Simulation summary

With r2SCAN on HSE06 geometries, we obtain for V(O)–V(Zr) in monoclinic zirconium oxide (charge -1, spin 1/2, on the O site with 3 Zr at a mean 2.09 Å, about C1 symmetry, nucleus: Zr with 7 O at 2.06 to 2.26 Å, 2.22 Å from the atom with the most spin) (remark: this charge is never the stable one; the isotropic part lacks core polarization; in a test radical the isotropic part was over 25% off the all-electron value) a Zr-91 spin-dipolar hyperfine constant A_dip (A∥ = A_iso + 2A_dip) of 0.28 MHz.